First-principles data

Compound  Symmetry  System  Method  Remark  Result  expt.
diphosphorus trioxide (P2O3)  #227  -  r2SCAN+D4  doubtful  orientationally averaged effective hole mass (harmonic average) 4.438 m0  -
Sc2InGaO6  P-3m1  -  rev-vdW-DF2  -  orientationally averaged effective hole mass (harmonic average) 0.708 m0  -
VTaO5  #11  under +3.38% shear between [010] and [001]  DFT-PBE  -  orientationally averaged effective hole mass (harmonic average) 2.784 m0; E_strain 1.003 meV/atom; tangential stress 0.810 GPa  -
Al3As2Sb  #156  biaxially strained by +1% in the (0001) plane, cell otherwise fixed  r2SCAN+D3(BJ)  -  orientationally averaged effective hole mass (harmonic average) 0.302 m0; E_strain 2.517 meV/atom; average in-plane stress (tensile positive) 1.650 GPa  -
Mg3ZnSi4N8  P1  -  DFT-PBEsol  -  orientationally averaged effective hole mass (harmonic average) 1.206 m0  -
ordered Ge0.375Si0.625  #8  +1% axial strain in the [100] direction  DFT-PBEsol  -  orientationally averaged effective hole mass (harmonic average) 0.167 m0; E_strain 0.926 meV/atom; uniaxial normal stress (compression negative) 1.535 GPa  -
MoVTaO8  #1  P1 atomic arrangement with 100% mixed pairs  DFT-PBEsol  -  orientationally averaged effective hole mass (harmonic average) 1.790 m0; energy relative to the Cm ordering 3.867 meV/atom  -
Ca2OCl2  #65  -  DFT-PBEsol  -  orientationally averaged effective hole mass (harmonic average) 1.342 m0  -
ordered Mo0.25W0.75S0.5Se1.5  -  nanosheet, under an in-plane biaxial strain of +1%  GFN1-xTB (tight binding)  -  orientationally averaged effective hole mass (harmonic average) 0.839 m0; E_strain 2.271 meV/atom; mean normal membrane stress (tension positive) 1.142 N/m  -
TaBiBa2O6  #225  -  DFT-r2SCAN  -  orientationally averaged effective hole mass (harmonic average) 0.355 m0  -
MoHfO5  #31  +2.4% axial strain in the [010] direction  DFT-PBE  -  orientationally averaged effective hole mass (harmonic average) 1.644 m0; E_strain 6.123 meV/atom; uniaxial normal stress (compression negative) 5.888 GPa  -
GeSb2Se4  R3m  -  DFT-r2SCAN  doubtful: the gap is so narrow that the bands may be inverted  orientationally averaged effective hole mass (harmonic average) 0.193 m0  -
ordered Cd0.8Zn0.2Se  #119  uniaxial [001] strain of +1.6%, laterally clamped  mBJ  -  orientationally averaged effective hole mass (harmonic average) 0.409 m0  -
TiSnO4  Pnc2  -2.4% uniaxial strain along [010], other dimensions held  DFT-PBE  doubtful  orientationally averaged effective hole mass (harmonic average) 1.742 m0  -
ordered ZnSn0.5Ge0.5O3  #146  -  DFT-PBE  doubtful  orientationally averaged effective hole mass (harmonic average) 2.747 m0  -
Ti2CaSr2O7  #107  under +0.75% shear between [001] and [110]  DFT-PBE  doubtful: the cells may differ in a second way, such as a distortion that only some of them made, so their differences needn't come from the stated change  orientationally averaged effective hole mass (harmonic average) 1.374 m0; E_strain -0.465 meV/atom; tangential stress 0.158 GPa  -
Zn6S5Se  #156  -  DFT-PBE  -  orientationally averaged effective hole mass (harmonic average) 0.423 m0  -
NaHSn2O5  Cm  on the lattice of NaHZr2O5  SCAN  -  orientationally averaged effective hole mass (harmonic average) 1.030 m0  -
Mg6S2SeTe3  #8  -  DFT (LDA)  -  orientationally averaged effective hole mass (harmonic average) 0.773 m0  -
ordered InSe0.75S0.25  -  nanosheet, under an in-plane biaxial strain of +2.4%  SCAN  -  orientationally averaged effective hole mass (harmonic average) 3.569 m0  -
hexagonal diamond Si  P63/mmc  +4.5% biaxial strain in the (0001) plane, other dimensions held  optB86b-vdW  -  orientationally averaged effective hole mass (harmonic average) 0.230 m0; E_strain 54.30 meV/atom; average in-plane stress (tensile positive) 8.645 GPa  unstrained Si (phase not stated): hole mass 0.16 m_e (lowest hole mass)
Mg2Cd2CaZnSe6  Cm  -  DFT-PBEsol  -  orientationally averaged effective hole mass (harmonic average) 0.458 m0; Voigt–Reuss–Hill shear modulus 11.39 GPa; polycrystalline Young's modulus (Hill) 31.63 GPa; Hill-averaged Poisson ratio 0.389; longitudinal sound velocity vl (polycrystalline) 3.811 km/s  -
Mg2ZnO3  P-3m1  -0.5% biaxial strain in the (11-20) plane  WC  -  orientationally averaged effective hole mass (harmonic average) 1.049 m0  -
Zn2CdCaO4  #38  (010) biaxial strain, ε = -1.5%  vdW-DF-C09  -  orientationally averaged effective hole mass (harmonic average) 0.651 m0; E_strain 3.395 meV/atom; average in-plane stress (tensile positive) -2.557 GPa  -